Calculated properties

When an ordered monolayer of the amine C12H27N (R-NH2 → RNH2*, R = dodecyl) on bare (100)-oriented TiN surface (3.2 molecules per nm², 2 per cell) is calculated with rev-vdW-DF2 (remark: not checked against measurements), the per-molecule reaction energy ΔE$_{r}$ (from the uncoated surface and gaseous reactant, ΔE$_{r}$ < 0 favorable) is -1.82 eV, the area-normalized reaction energy with respect to the uncoated substrate and the vapor (negative values favorable) is -5.8 eV/nm² and the substrate work function before coating is 3.18 eV.
When an O atom (bonded to 3 In at 2.04 to 2.15 Å) in amorphous In-Zn-O with In:Zn = 2:1 (defect-free, quenched sample 1) is calculated with r2SCAN with semicore states (remark: such values missed their lab check; a learned potential made the glass), the electric quadrupole coupling constant C_Q of the O-17 nucleus is 4.59 MHz.
We ran r2SCAN+rVV10 on OH adsorbate on clean α-quartz SiO$_{2}$(0001), siloxane-terminated (coverage 0.70 per nm², intact) (remark: a bond of the surface opens) and found that its shortest O-Si bond length between adsorbate and surface is 1.61 angstrom and its largest Δd(O-H) on adsorption is -0.015 angstrom.
We ran r2SCAN ΔSCF on r2SCAN+rVV10 geometries on an N atom (in C9H24HfN3; bonded to 2 C and Hf; one of 3 alike) of the adsorbed product of the step N-H* + Hf(NEtMe)4 → N-Hf(NEtMe)3* + HNEtMe on (NH$_{2}$ + H)/AlN(10-10) (one Al-NH$_{2}$ bond per top Al, one N-H bond per top N) (coverage 1.08 per nm²) (remark: its lab check passed, but had no case like this; the product may have lower forms) and found that its binding energy E$_{b}$ of the nitrogen 1s level with respect to the vacuum level of the surface without adsorbates (calibrated to one measured line) is 401.23 eV, its binding energy offset of the nitrogen 1s photoemission peak from the substrate's own peak is 0.36 eV, its initial-state contribution to the N 1s core-level shift relative to the substrate peak is -0.01 eV and its relaxation contribution to the N 1s chemical shift with respect to the substrate peak is 0.37 eV.
When the gas-phase ion-pair formation e⁻ + Si(OH)(OEt) → Si(OH)⁺ + OEt⁻ + e⁻ is calculated with PBE0-D3(BJ)//ωB97X-D3(BJ) (remark: not checked against measurements), the 0 K thermochemical threshold energy is 9.85 eV.
When the reaction SiH2OCH3* → SiHOCH3* + H* on Si-terminated ZrSi2(021) (axes c < a < b) is calculated with RPBE//rev-vdW-DF2, the activation energy (E$_{a}$) relative to the adsorbed reactant state is 0.62 eV.
When t-phase HfO$_{2}$ (P42/nmc) with 6.25% Er (cation-site basis) and 1.56% compensating O vacancies (O-site basis) (clamped to the polar phase's (001) plane at -2% biaxial strain, in its own lowest orientation, one quasi-random Hf30Er2O63 cell) is calculated with DFT (LDA) (remark: the same calculation in r2SCAN+rVV10 missed its lab check), the mean static relative permittivity at constant strain is 35.0, the ε$_{⊥}$ at constant strain (4-fold axis in-plane) is 41.9, the minimum principal value of the static relative permittivity tensor at fixed strain is 21.3, the second-largest principal static permittivity at constant strain is 37.7 and the highest principal static relative permittivity at constant strain is 46.0.
When benzotriazole adsorbed on bare Mo(110) (1.12 nm² cell, gas at 10 Pa) is calculated with transition-state theory on rev-vdW-DF2//r2SCAN+rVV10 (remark: this method missed its lab check on desorption), the log10 of the equilibrium site occupancy (fraction of sites) by the intact molecule at 250 °C, neglecting reactions is 0.0.
When Pnma Ru2Si(010) with a flat, clean surface (primitive surface cell) is calculated with r2SCAN + Boltzmann transport (remark: this method missed its lab check on pure metals), the diffusivity of surface scattering, 1 - p (0 if perfectly specular) is 0.472, the current-direction-averaged slope of film resistivity versus inverse thickness per surface, thick-film limit is 17.64 μΩ cm nm, the thickness-normalised excess resistivity Δρ·d for one surface of a thick film, current in the [100] direction is 14.26 μΩ cm nm, the thickness-normalised excess resistivity Δρ·d for one surface of a thick film, current in the [001] direction is 20.88 μΩ cm nm, the degree of diffuse electron scattering 1 - p without relaxation (0 when purely specular) is 0.489 and the slope of film resistivity versus inverse thickness per surface, thick-film limit, if surface scattering were fully diffuse is 37.35 μΩ cm nm.
We ran ωB97M-V//ωB97X-D3(BJ) on the loss of CF$_{3}$ from C$_{7}$F$_{8}$ to give C$_{6}$F$_{5}$ in the gas phase (parent molecule: octafluorotoluene) (remark: not checked against measurements) and found that its 0 K bond dissociation energy is 4.70 eV.
We ran rev-vdW-DF2 on solid Ti(C11H20N3)(iPr-guan)(NMe2)2 (C11H20N3 has SMILES CC(C)(C)n1ccn(C(C)(C)C)c1=[N-]) (molecular crystal, space group P212121, 4 formula units per primitive cell) and found that its mean bond length ⟨d(Ti–N)⟩ is 2.024 angstrom, its shortest nonbonded H...H distance between molecules is 2.05 angstrom, its minimum intermolecular C–H distance is 2.74 angstrom and its shortest nonbonded C...C distance between molecules is 3.37 angstrom.
When an O atom (of a hydroxyl; neighbours Ga at 1.87 Å (which has 4 O), In at 2.19 Å (6 O), In at 2.60 Å (5 O); H at 0.993 Å; 0.99 Å from the defect) at interstitial H (charge +1; as a hydroxyl; nearest metals Ga at 2.3 Å, Ga at 2.6 Å, In at 2.7 Å, Ga at 2.9 Å and Ga at 3.1 Å) in low-density non-crystalline InGaZnO$_{4}$ (mass density 4.75 g/cm³) is calculated with DFT-r2SCAN (remark: not checked against measurements; a learned potential made the glass; includes a lasting rearrangement of the glass; without the cell's charged background, about 0.2 eV higher per unit of positive charge; with the core hole its sign may differ), the O 1s binding energy shift without final-state effects, relative to the O average in the defect-free film is 1.01 eV and the initial-state ΔBE(O 1s) vs. the same atom without the defect is 1.12 eV.